Calculations on CaLa$_4$HgSe$_8$ in No. 82 with PET-OMat-S (machine-learned potential) yield a lowest optical-branch frequency at the BZ center (negative for an imaginary mode) of 16.09 1/cm.

Calculations on 3R-tungsten disulphide (-4.5% biaxial strain in the (0001) plane, other dimensions held) with PBE+D3(BJ) yield a lowest optical-branch frequency at the BZ center (negative for an imaginary mode) of 305.5 1/cm.